Relaxed structures from a DFT study of a single Al adatom at an A step (with a square microfacet), with In in every second site of its edge, of Al(111)

They can include metastable forms and reference structures, such as a clean host or a free molecule. Learned potentials proposed many of the starting structures, and made any amorphous part.

A clean slab (Al78In2), relaxed in r2SCAN+rVV10 with the first 40 atoms held:
80
Lattice="11.284 0 0 0 11.6313 0 0 0 24.7" pbc="T T F"
Al 0 1.368 2
Al 2.821 1.368 2
Al 5.642 1.368 2
Al 8.463 1.368 2
Al 1.411 10.605 2.484
Al 4.231 10.605 2.484
Al 7.053 10.605 2.484
Al 9.874 10.605 2.484
Al 0 8.21 2.968
Al 2.821 8.21 2.968
Al 5.642 8.21 2.968
Al 8.463 8.21 2.968
Al 1.411 5.816 3.451
Al 4.231 5.816 3.451
Al 7.053 5.816 3.451
Al 9.874 5.816 3.451
Al 0 3.421 3.935
Al 2.821 3.421 3.935
Al 5.642 3.421 3.935
Al 8.463 3.421 3.935
Al 1.411 1.026 4.419
Al 4.231 1.026 4.419
Al 7.053 1.026 4.419
Al 9.874 1.026 4.419
Al 0 10.263 4.903
Al 2.821 10.263 4.903
Al 5.642 10.263 4.903
Al 8.463 10.263 4.903
Al 1.411 7.868 5.387
Al 4.231 7.868 5.387
Al 7.053 7.868 5.387
Al 9.874 7.868 5.387
Al 0 5.473 5.87
Al 2.821 5.473 5.87
Al 5.642 5.473 5.87
Al 8.463 5.473 5.87
Al 1.411 3.079 6.354
Al 4.231 3.079 6.354
Al 7.053 3.079 6.354
Al 9.874 3.079 6.354
Al 0.004 0.691 6.877
Al 2.817 0.691 6.877
Al 5.646 0.691 6.877
Al 8.459 0.691 6.877
Al 1.411 9.94 7.319
Al 4.231 9.937 7.314
Al 7.053 9.94 7.319
Al 9.874 9.937 7.314
Al 0.002 7.535 7.79
Al 2.819 7.535 7.79
Al 5.644 7.535 7.79
Al 8.461 7.535 7.79
Al 1.411 5.132 8.256
Al 4.231 5.134 8.259
Al 7.053 5.132 8.256
Al 9.874 5.134 8.259
Al 2.829 2.744 8.777
Al 5.634 2.744 8.777
Al 8.471 2.744 8.777
Al 11.276 2.744 8.777
Al 1.411 0.343 9.418
Al 4.231 0.32 9.363
Al 7.053 0.343 9.418
Al 9.874 0.32 9.363
Al 0.003 9.576 9.769
Al 2.819 9.576 9.769
Al 5.644 9.576 9.769
Al 8.46 9.576 9.769
Al 1.411 7.209 10.223
Al 4.231 7.221 10.224
Al 7.053 7.209 10.223
Al 9.874 7.221 10.224
Al 2.824 4.845 10.668
Al 5.639 4.845 10.668
Al 8.466 4.845 10.668
Al 11.281 4.845 10.668
Al 1.411 2.515 11.183
Al 7.053 2.515 11.183
In 4.231 2.333 11.621
In 9.874 2.333 11.621

A clean slab (Al78In2), relaxed in PBEsol with the first 40 atoms held:
80
Lattice="11.3542 0 0 0 11.7036 0 0 0 24.8536" pbc="T T F"
Al 0 1.377 2.012
Al 2.839 1.377 2.012
Al 5.677 1.377 2.012
Al 8.516 1.377 2.012
Al 1.419 10.671 2.499
Al 4.258 10.671 2.499
Al 7.096 10.671 2.499
Al 9.935 10.671 2.499
Al 0 8.261 2.986
Al 2.839 8.261 2.986
Al 5.677 8.261 2.986
Al 8.516 8.261 2.986
Al 1.419 5.852 3.473
Al 4.258 5.852 3.473
Al 7.096 5.852 3.473
Al 9.935 5.852 3.473
Al 0 3.442 3.96
Al 2.839 3.442 3.96
Al 5.677 3.442 3.96
Al 8.516 3.442 3.96
Al 1.419 1.033 4.447
Al 4.258 1.033 4.447
Al 7.096 1.033 4.447
Al 9.935 1.033 4.447
Al 0 10.327 4.933
Al 2.839 10.327 4.933
Al 5.677 10.327 4.933
Al 8.516 10.327 4.933
Al 1.419 7.917 5.42
Al 4.258 7.917 5.42
Al 7.096 7.917 5.42
Al 9.935 7.917 5.42
Al 0 5.508 5.907
Al 2.839 5.508 5.907
Al 5.677 5.508 5.907
Al 8.516 5.508 5.907
Al 1.419 3.098 6.394
Al 4.258 3.098 6.394
Al 7.096 3.098 6.394
Al 9.935 3.098 6.394
Al 0.004 0.69 6.916
Al 2.834 0.69 6.916
Al 5.681 0.69 6.916
Al 8.511 0.69 6.916
Al 1.419 10.002 7.36
Al 4.258 9.997 7.356
Al 7.096 10.002 7.36
Al 9.935 9.997 7.356
Al 0.002 7.575 7.828
Al 2.836 7.575 7.828
Al 5.679 7.575 7.828
Al 8.513 7.575 7.828
Al 1.419 5.153 8.299
Al 4.258 5.154 8.302
Al 7.096 5.153 8.299
Al 9.935 5.154 8.302
Al 2.847 2.745 8.82
Al 5.668 2.745 8.82
Al 8.524 2.745 8.82
Al 11.346 2.745 8.82
Al 4.258 0.308 9.425
Al 9.935 0.308 9.425
Al 1.419 0.329 9.487
Al 7.096 0.329 9.487
Al 0.003 9.621 9.814
Al 2.836 9.621 9.814
Al 5.68 9.621 9.814
Al 8.513 9.621 9.814
Al 1.419 7.236 10.268
Al 4.258 7.249 10.269
Al 7.096 7.236 10.268
Al 9.935 7.249 10.269
Al 2.842 4.856 10.719
Al 5.674 4.856 10.719
Al 8.519 4.856 10.719
Al 11.351 4.856 10.719
Al 1.419 2.51 11.233
Al 7.096 2.51 11.233
In 4.258 2.33 11.651
In 9.935 2.33 11.651

A clean slab (Al78In2), relaxed in RPBE with the first 40 atoms held:
80
Lattice="11.4993 0 0 0 11.8532 0 0 0 25.1713" pbc="T T F"
Al 0 1.395 2.038
Al 2.875 1.395 2.038
Al 5.75 1.395 2.038
Al 8.625 1.395 2.038
Al 1.437 10.807 2.531
Al 4.312 10.807 2.531
Al 7.187 10.807 2.531
Al 10.062 10.807 2.531
Al 0 8.367 3.024
Al 2.875 8.367 3.024
Al 5.75 8.367 3.024
Al 8.625 8.367 3.024
Al 1.437 5.927 3.517
Al 4.312 5.927 3.517
Al 7.187 5.927 3.517
Al 10.062 5.927 3.517
Al 0 3.486 4.01
Al 2.875 3.486 4.01
Al 5.75 3.486 4.01
Al 8.625 3.486 4.01
Al 1.437 1.046 4.503
Al 4.312 1.046 4.503
Al 7.187 1.046 4.503
Al 10.062 1.046 4.503
Al 0 10.459 4.996
Al 2.875 10.459 4.996
Al 5.75 10.459 4.996
Al 8.625 10.459 4.996
Al 1.437 8.018 5.489
Al 4.312 8.018 5.489
Al 7.187 8.018 5.489
Al 10.062 8.018 5.489
Al 0 5.578 5.982
Al 2.875 5.578 5.982
Al 5.75 5.578 5.982
Al 8.625 5.578 5.982
Al 1.437 3.138 6.475
Al 4.312 3.138 6.475
Al 7.187 3.138 6.475
Al 10.062 3.138 6.475
Al 0.006 0.7 7.002
Al 2.869 0.7 7.002
Al 5.755 0.7 7.002
Al 8.619 0.7 7.002
Al 1.437 10.132 7.446
Al 4.312 10.126 7.444
Al 7.187 10.132 7.446
Al 10.062 10.126 7.444
Al 0.003 7.667 7.918
Al 2.872 7.667 7.918
Al 5.753 7.667 7.918
Al 8.621 7.667 7.918
Al 1.437 5.209 8.4
Al 4.312 5.212 8.401
Al 7.187 5.209 8.4
Al 10.062 5.212 8.401
Al 2.889 2.768 8.94
Al 5.735 2.768 8.94
Al 8.639 2.768 8.94
Al 11.485 2.768 8.94
Al 4.312 0.311 9.539
Al 10.062 0.311 9.539
Al 1.437 0.333 9.619
Al 7.187 0.333 9.619
Al 0.004 9.741 9.923
Al 2.871 9.741 9.923
Al 5.753 9.741 9.923
Al 8.621 9.741 9.923
Al 1.437 7.317 10.384
Al 4.312 7.343 10.383
Al 7.187 7.317 10.384
Al 10.062 7.343 10.383
Al 2.886 4.916 10.845
Al 5.738 4.916 10.845
Al 8.636 4.916 10.845
Al 11.488 4.916 10.845
Al 1.437 2.559 11.364
Al 7.187 2.559 11.364
In 4.312 2.321 11.955
In 10.062 2.321 11.955
